First-principles data

## tetragonal Ir3La2MnP4 (P-4m2)
r²SCAN+rVV10 results
DOS within ~0.4 eV of EF: 0.477 states/eV per atom